DFT results

At the DFT-r2SCAN level, intermetallic ScRuSn (space group P4/nmm, tetragonal) shows a mean atoms-in-molecules (AIM) basin volume for Sc of 12.1 Å3, a mean atoms-in-molecules (AIM) basin volume for Ru of 20.5 Å3 and a mean atoms-in-molecules (AIM) basin volume for Sn of 28.9 Å3.

At the r2SCAN+rVV10 level, MnTa2S6 (space group P-1) shows a mean atoms-in-molecules (AIM) basin volume for Mn of 10.7 Å3, a mean atoms-in-molecules (AIM) basin volume for Ta of 11.9 Å3 and a mean atoms-in-molecules (AIM) basin volume for S of 26.0 Å3.

According to r2SCAN+U, Sr2Ti2O5 (strontium titanium oxide) (space group Cmmm, orthorhombic) has a mean atoms-in-molecules (AIM) basin volume for Sr of 16.0 Å3, a mean atoms-in-molecules (AIM) basin volume for Ti of 10.3 Å3 and a mean atoms-in-molecules (AIM) basin volume for O of 13.3 Å3.

At the DFT-r2SCAN level, intermetallic Ca2Pd3Cu (space group R-3m, rhombohedral) shows a mean atoms-in-molecules (AIM) basin volume for Ca of 13.5 Å3, a mean atoms-in-molecules (AIM) basin volume for Pd of 22.1 Å3 and a mean atoms-in-molecules (AIM) basin volume for Cu of 15.9 Å3.

According to DFT-r2SCAN, La3Ni2Si3 (lanthanum nickel silicide) (space group Cmcm, orthorhombic) has a mean atoms-in-molecules (AIM) basin volume for La of 23.3 Å3, a mean atoms-in-molecules (AIM) basin volume for Ni of 16.6 Å3 and a mean atoms-in-molecules (AIM) basin volume for Si of 22.0 Å3.

At the DFT-r2SCAN level, Ca2Pd4CuSb3 (space group P-4m2) shows a mean atoms-in-molecules (AIM) basin volume for Ca of 14.8 Å3, a mean atoms-in-molecules (AIM) basin volume for Pd of 22.3 Å3, a mean atoms-in-molecules (AIM) basin volume for Cu of 16.0 Å3 and a mean atoms-in-molecules (AIM) basin volume for Sb of 25.5 Å3.

At the DFT-r2SCAN level, Ba2BiCu2S5 (space group C2/m) shows a mean atoms-in-molecules (AIM) basin volume for Ba of 25.9 Å3, a mean atoms-in-molecules (AIM) basin volume for Bi of 20.8 Å3, a mean atoms-in-molecules (AIM) basin volume for Cu of 13.4 Å3 and a mean atoms-in-molecules (AIM) basin volume for S of 27.4 Å3.

According to DFT-r2SCAN, KNa2P3O9 (space group P-1, triclinic) has a mean atoms-in-molecules (AIM) basin volume for K of 19.9 Å3, a mean atoms-in-molecules (AIM) basin volume for Na of 8.7 Å3, a mean atoms-in-molecules (AIM) basin volume for P of 3.0 Å3 and a mean atoms-in-molecules (AIM) basin volume for O of 17.0 Å3.

According to DFT-r2SCAN, Y4Rh9Ge5 (yttrium rhodium germanide) (space group R-3m, rhombohedral) has a mean atoms-in-molecules (AIM) basin volume for Y of 15.2 Å3, a mean atoms-in-molecules (AIM) basin volume for Rh of 19.1 Å3 and a mean atoms-in-molecules (AIM) basin volume for Ge of 14.6 Å3.

At the DFT-r2SCAN level, ZnBe3Se4 (space group P-43m) shows a mean atoms-in-molecules (AIM) basin volume for Zn of 13.7 Å3, a mean atoms-in-molecules (AIM) basin volume for Be of 2.4 Å3 and a mean atoms-in-molecules (AIM) basin volume for Se of 31.8 Å3.

At the DFT-r2SCAN level, FeAl2Se3S (space group P1, triclinic) shows a mean atoms-in-molecules (AIM) basin volume for Fe of 14.5 Å3, a mean atoms-in-molecules (AIM) basin volume for Al of 6.0 Å3, a mean atoms-in-molecules (AIM) basin volume for Se of 35.6 Å3 and a mean atoms-in-molecules (AIM) basin volume for S of 32.1 Å3.

At the DFT-r2SCAN level, intermetallic Sc2TiPt9 (space group P4/mmm, tetragonal) shows a mean atoms-in-molecules (AIM) basin volume for Sc of 9.1 Å3, a mean atoms-in-molecules (AIM) basin volume for Ti of 8.8 Å3 and a mean atoms-in-molecules (AIM) basin volume for Pt of 17.7 Å3.

According to r2SCAN+rVV10, Rb2Na2P2Se6 (space group C2/m) has a mean atoms-in-molecules (AIM) basin volume for Rb of 29.1 Å3, a mean atoms-in-molecules (AIM) basin volume for Na of 9.7 Å3, a mean atoms-in-molecules (AIM) basin volume for P of 15.1 Å3 and a mean atoms-in-molecules (AIM) basin volume for Se of 39.6 Å3.

According to DFT-r2SCAN, La2Sc2O (lanthanum scandium oxide) (space group P4/mmm, tetragonal) has a mean atoms-in-molecules (AIM) basin volume for La of 29.2 Å3, a mean atoms-in-molecules (AIM) basin volume for Sc of 24.7 Å3 and a mean atoms-in-molecules (AIM) basin volume for O of 13.0 Å3.

According to DFT-r2SCAN, FePd3Sb8 (iron palladium antimonide) (space group R-3, rhombohedral) has a mean atoms-in-molecules (AIM) basin volume for Fe of 14.2 Å3, a mean atoms-in-molecules (AIM) basin volume for Pd of 19.8 Å3 and a mean atoms-in-molecules (AIM) basin volume for Sb of 25.1 Å3.

According to DFT-r2SCAN, Y2ScB6 (yttrium scandium boride) (space group Pbam, orthorhombic) has a mean atoms-in-molecules (AIM) basin volume for Y of 13.6 Å3, a mean atoms-in-molecules (AIM) basin volume for Sc of 9.6 Å3 and a mean atoms-in-molecules (AIM) basin volume for B of 11.3 Å3.

According to DFT-r2SCAN, Na4Ce3SnS8 (sodium cerium tin sulfide) (space group R-3m, rhombohedral) has a mean atoms-in-molecules (AIM) basin volume for Na of 9.7 Å3, a mean atoms-in-molecules (AIM) basin volume for Ce of 19.7 Å3, a mean atoms-in-molecules (AIM) basin volume for Sn of 22.0 Å3 and a mean atoms-in-molecules (AIM) basin volume for S of 33.7 Å3.

At the DFT-r2SCAN level, YCo5Ga7 (space group Imm2) shows a mean atoms-in-molecules (AIM) basin volume for Y of 14.4 Å3, a mean atoms-in-molecules (AIM) basin volume for Co of 12.9 Å3 and a mean atoms-in-molecules (AIM) basin volume for Ga of 14.6 Å3.

At the r2SCAN+rVV10 level, intermetallic Ba4AlBi4 (space group P42/nmc, tetragonal) shows a mean atoms-in-molecules (AIM) basin volume for Ba of 31.7 Å3, a mean atoms-in-molecules (AIM) basin volume for Al of 13.2 Å3 and a mean atoms-in-molecules (AIM) basin volume for Bi of 58.1 Å3.

At the DFT-r2SCAN level, Sr3IrCu (space group Pmmn) shows a mean atoms-in-molecules (AIM) basin volume for Sr of 23.6 Å3, a mean atoms-in-molecules (AIM) basin volume for Ir of 42.4 Å3 and a mean atoms-in-molecules (AIM) basin volume for Cu of 38.7 Å3.

At the r2SCAN+rVV10 level, CuSbS2 (space group P-1) shows a mean atoms-in-molecules (AIM) basin volume for Cu of 16.0 Å3, a mean atoms-in-molecules (AIM) basin volume for Sb of 22.7 Å3 and a mean atoms-in-molecules (AIM) basin volume for S of 26.2 Å3.

According to DFT-r2SCAN, intermetallic MoPt9Cu2 (space group P4/mmm, tetragonal) has a mean atoms-in-molecules (AIM) basin volume for Mo of 11.9 Å3, a mean atoms-in-molecules (AIM) basin volume for Pt of 16.0 Å3 and a mean atoms-in-molecules (AIM) basin volume for Cu of 10.1 Å3.

At the DFT-r2SCAN level, intermetallic Sr3Rh2Zn (space group R-3c, rhombohedral) shows a mean atoms-in-molecules (AIM) basin volume for Sr of 22.1 Å3, a mean atoms-in-molecules (AIM) basin volume for Rh of 36.3 Å3 and a mean atoms-in-molecules (AIM) basin volume for Zn of 27.2 Å3.

At the r2SCAN+rVV10 level, Rb3Ca2PbBr9 (space group P-3m1) shows a mean atoms-in-molecules (AIM) basin volume for Rb of 34.7 Å3, a mean atoms-in-molecules (AIM) basin volume for Ca of 13.1 Å3, a mean atoms-in-molecules (AIM) basin volume for Pb of 23.4 Å3 and a mean atoms-in-molecules (AIM) basin volume for Br of 44.5 Å3.

At the DFT-r2SCAN level, Y3IrPdAgIn3 (space group P-6, hexagonal) shows a mean atoms-in-molecules (AIM) basin volume for Y of 15.8 Å3, a mean atoms-in-molecules (AIM) basin volume for Ir of 29.0 Å3, a mean atoms-in-molecules (AIM) basin volume for Pd of 26.9 Å3, a mean atoms-in-molecules (AIM) basin volume for Ag of 22.7 Å3 and a mean atoms-in-molecules (AIM) basin volume for In of 24.1 Å3.

According to DFT-r2SCAN, BaZrWO6 (barium zirconium tungsten oxide) (space group P-31c, trigonal) has a mean atoms-in-molecules (AIM) basin volume for Ba of 26.0 Å3, a mean atoms-in-molecules (AIM) basin volume for Zr of 10.2 Å3, a mean atoms-in-molecules (AIM) basin volume for W of 8.7 Å3 and a mean atoms-in-molecules (AIM) basin volume for O of 16.4 Å3.

At the DFT-r2SCAN level, Ra2InO3Br (space group P4/nmm) shows a mean atoms-in-molecules (AIM) basin volume for Ra of 27.6 Å3, a mean atoms-in-molecules (AIM) basin volume for In of 12.9 Å3, a mean atoms-in-molecules (AIM) basin volume for O of 15.4 Å3 and a mean atoms-in-molecules (AIM) basin volume for Br of 35.7 Å3.

At the r2SCAN+rVV10 level, Y4IrTeSe2 (space group P2/m, monoclinic) shows a mean atoms-in-molecules (AIM) basin volume for Y of 16.0 Å3, a mean atoms-in-molecules (AIM) basin volume for Ir of 35.8 Å3, a mean atoms-in-molecules (AIM) basin volume for Te of 37.8 Å3 and a mean atoms-in-molecules (AIM) basin volume for Se of 33.6 Å3.

At the r2SCAN+rVV10 level, Cs6Au3ClF2 (space group C2/m, monoclinic) shows a mean atoms-in-molecules (AIM) basin volume for Cs of 37.6 Å3, a mean atoms-in-molecules (AIM) basin volume for Au of 43.8 Å3, a mean atoms-in-molecules (AIM) basin volume for Cl of 36.7 Å3 and a mean atoms-in-molecules (AIM) basin volume for F of 18.8 Å3.

At the DFT-r2SCAN level, intermetallic Zr4Co2Zn5 (space group P2/m, monoclinic) shows a mean atoms-in-molecules (AIM) basin volume for Zr of 15.4 Å3, a mean atoms-in-molecules (AIM) basin volume for Co of 16.2 Å3 and a mean atoms-in-molecules (AIM) basin volume for Zn of 18.8 Å3.

At the DFT-r2SCAN level, intermetallic Sc2Mg (space group I4/mmm, tetragonal) shows a mean atoms-in-molecules (AIM) basin volume for Sc of 20.4 Å3 and a mean atoms-in-molecules (AIM) basin volume for Mg of 27.7 Å3.

According to DFT-r2SCAN, intermetallic MnZnGa2 (space group P4/mmm, tetragonal) has a mean atoms-in-molecules (AIM) basin volume for Mn of 12.7 Å3, a mean atoms-in-molecules (AIM) basin volume for Zn of 14.0 Å3 and a mean atoms-in-molecules (AIM) basin volume for Ga of 16.1 Å3.